Simulation summary

According to r2SCAN meta-GGA, the point defect K_In in Al3InP4 (space group P-43m, cubic) (ordered alloy) has a Bader charge of the K atom in charge state +3 of 0.79 e, a Bader charge of the K atom in charge state 0 of 0.73 e and a Bader charge of the K atom in charge state -2 of 0.71 e.